{"compound": "Sn2Sb2Te3Se2", "space_group": "No. 164", "method": "r2SCAN+rVV10", "mass per unit volume [g/cm3]": 6.21, "energy above the lowest-energy combination of other phases [meV/atom]": 51, "E_coh [eV/atom]": 3.06, "DOS at E_F [per eV per atom]": 0.04}
{"compound": "SnMgLi2", "space_group": "No. 216", "method": "r2SCAN+rVV10", "mass per unit volume [g/cm3]": 3.39, "energy above the lowest-energy combination of other phases [meV/atom]": -4, "E_coh [eV/atom]": 2.53, "DOS at E_F [per eV per atom]": 0.03}
{"compound": "PbBi6O20P4", "space_group": "No. 2", "method": "r2SCAN+rVV10", "mass per unit volume [g/cm3]": 7.55, "energy above the lowest-energy combination of other phases [meV/atom]": -24, "E_coh [eV/atom]": 4.89}
{"compound": "AuCaAs", "space_group": "No. 189", "method": "r²SCAN", "mass per unit volume [g/cm3]": 8.20, "energy above the lowest-energy combination of other phases [meV/atom]": 67, "E_coh [eV/atom]": 3.72, "DOS at E_F [per eV per atom]": 0.03}
{"compound": "Tl4La3Ge", "space_group": "No. 140", "method": "r²SCAN", "mass per unit volume [g/cm3]": 9.29, "energy above the lowest-energy combination of other phases [meV/atom]": 5, "E_coh [eV/atom]": 3.62, "DOS at E_F [per eV per atom]": 0.47}
{"compound": "SnPtPa", "space_group": "No. 216", "method": "GGA-PBEsol", "mass per unit volume [g/cm3]": 12.59, "DOS at E_F [per eV per atom]": 1.31}
{"compound": "SbF3 (antimony trifluoride)", "space_group": "No. 11", "method": "r2SCAN+D3", "mass per unit volume [g/cm3]": 4.76, "measured": "SbF3 (orthorhombic, Ama2): density 4.379 g/cm³ (294 K)"}
{"compound": "Rb2Be2Si2O7", "space_group": "Pnn2", "method": "r²SCAN", "mass per unit volume [g/cm3]": 3.11, "energy above the lowest-energy combination of other phases [meV/atom]": -1, "E_coh [eV/atom]": 5.76, "measured": "density 3.2 g/cm³ (single crystal)"}
{"compound": "Pb3BiCuSnTe6", "space_group": "P63", "method": "GGA-PBEsol", "mass per unit volume [g/cm3]": 7.61}
{"compound": "Re3Mo5", "space_group": "No. 134", "method": "r²SCAN", "mass per unit volume [g/cm3]": 13.97, "energy above the lowest-energy combination of other phases [meV/atom]": 24, "E_coh [eV/atom]": 6.34, "DOS at E_F [per eV per atom]": 0.87}
{"compound": "Cu8LaBa3P15", "space_group": "No. 15", "method": "r²SCAN", "mass per unit volume [g/cm3]": 5.20, "energy above the lowest-energy combination of other phases [meV/atom]": -7, "E_coh [eV/atom]": 4.03}
{"compound": "CsNaO", "space_group": "Pnma", "method": "r2SCAN+rVV10", "mass per unit volume [g/cm3]": 4.43, "E_coh [eV/atom]": 2.81}
{"compound": "InAgLi2", "space_group": "No. 216", "method": "r²SCAN", "mass per unit volume [g/cm3]": 5.61, "energy above the lowest-energy combination of other phases [meV/atom]": -5, "E_coh [eV/atom]": 2.42, "DOS at E_F [per eV per atom]": 0.31}
{"compound": "VNbB4", "space_group": "No. 191", "method": "r²SCAN", "mass per unit volume [g/cm3]": 6.09, "energy above the lowest-energy combination of other phases [meV/atom]": 12, "E_coh [eV/atom]": 6.73, "DOS at E_F [per eV per atom]": 0.37}
{"compound": "Rb2PdSe2", "space_group": "Immm", "method": "r2SCAN+rVV10", "mass per unit volume [g/cm3]": 5.02, "energy above the lowest-energy combination of other phases [meV/atom]": -53, "E_coh [eV/atom]": 3.35}
{"compound": "Ba3InSe4Cl", "space_group": "I4/mcm", "method": "r2SCAN+rVV10", "mass per unit volume [g/cm3]": 5.30, "energy above the lowest-energy combination of other phases [meV/atom]": 0, "E_coh [eV/atom]": 4.45}